{"formula": "orthorhombic Ca1 In2 O4", "sg": "Cmcm", "case": "neutral missing O atom (VO) (next to 2 Ca and 3 In), simulation box of 28 atoms", "xc": "HSE06 hybrid DFT", "calculated HOMO-LUMO energy gap ΔE_HL [eV]": 1.525}
{"formula": "tetragonal Ca1 O8 V2 Zr1 (100) surface", "sg": "I-4m2", "case": "10.5-Å-thick slab", "xc": "HSE06 hybrid DFT", "EA [eV]": 4.36}
{"formula": "ZnTiN2", "sg": "I-42d", "case": "neutral Zn vacancy, 40-atom cell", "xc": "DFT (PBEsol)", "remark": "doubtful: the moment doesn't fit the electron count, so bands are partly filled on this k-mesh", "M_tot per cell [μB]": 1.713, "maximum local spin moment [μB]": 0.169}
{"formula": "Be4B", "sg": "P4/nmm", "xc": "DFT (PBEsol)", "N(E) within ~0.4 eV of E_F [states/eV per atom]": 0.085}
{"formula": "cubic Mg3 N1 Zn1", "sg": "Pm-3m", "xc": "DFT (PBEsol)", "N(E) within ~0.4 eV of E_F [states/eV per atom]": 0.308, "G_VRH [GPa]": 52.11, "VRH-averaged elastic modulus E [GPa]": 126.9, "single-crystal elastic constant C11 [GPa]": 132.8, "single-crystal elastic constant C12 [GPa]": 45.74, "single-crystal elastic constant C44 [GPa]": 58.75}
{"formula": "trigonal Ag3 Al6 Zn1 (10-10) surface", "sg": "P-3m1", "case": "10.2-Å-thick slab", "xc": "HSE03", "workfunction [eV]": 4.20}
{"formula": "TaGe2", "sg": "P6222", "case": "Ni substituting for Ge (site 2 of 2), 16.7% Ni", "xc": "DFT (PBEsol)", "N(E) within ~0.4 eV of E_F [states/eV per atom]": 0.593}
{"formula": "Nb2RuCo3", "sg": "P63/mmc", "xc": "r2SCAN+rVV10", "net magnetization [μB/atom]": 0.76}
{"formula": "Al3In2As2Sb3", "sg": "Cm", "xc": "r2SCAN meta-GGA", "hole eff. mass (directional harmonic avg.) [m₀]": 0.160, "ΔH_mix relative to In5As2Sb3 (Cm) and Al5As2Sb3 (Cm) [meV atom⁻¹]": 2.893}
{"formula": "orthorhombic Li1 Lu1 Rh1 Sb1", "sg": "Imm2", "xc": "r2SCAN meta-GGA", "cell length a [Å]": 4.618, "b [Å]": 4.620, "length of lattice vector c [Å]": 6.530, "mass density [g/cm3]": 9.694, "average distance from each atom to its closest neighbor [Å]": 2.827, "average distance between Li and its 8 nearest neighbours [Å]": 2.828}
{"formula": "rhombohedral F6 Ga1 Ti1", "sg": "R-3", "case": "Co replacing Ti (CoTi), 1 of 4 replaced", "xc": "r2SCAN meta-GGA", "M_tot per cell [μB]": 5, "maximum local spin moment [μB]": 2.712}
{"formula": "Hf3ZrZn2In5", "sg": "Pm", "xc": "r2SCAN meta-GGA", "K_0 [GPa]": 101}
{"formula": "monoclinic Ca1 O6 V2", "sg": "C2/c", "case": "Sn replacing vanadium (Sn_V), 1 of 8 replaced", "xc": "HSE06 hybrid DFT", "calculated largest eigenvalue gap in the neighborhood of the Fermi level [eV]": 2.688, "calculated HOMO-LUMO energy gap ΔE_HL [eV]": 2.688, "M_tot per cell [μB]": 1, "maximum local spin moment [μB]": 0.842}
{"formula": "triclinic Cd1 Mg1 Te10 Zn8", "sg": "P1", "case": "neutral missing Te atom (VTe) (site 9 of 10), vs. pure elements, 40 atoms/cell", "xc": "DFT (PBEsol)", "energy of formation [eV]": 2.97}
{"formula": "CoPtCuAl5", "sg": "P4mm", "xc": "r2SCAN meta-GGA", "cell length a [Å]": 2.860, "length of lattice vector c [Å]": 13.51, "mass density [g/cm3]": 6.803, "average distance from each atom to its closest neighbor [Å]": 2.582, "separation of the closest pair of atoms [Å]": 2.432}
{"formula": "ScNi2Ag", "sg": "P4/mmm", "case": "Hf substituting for Sc, 1 in 8", "xc": "r2SCAN meta-GGA", "ΔE_sub [eV]": 0.54}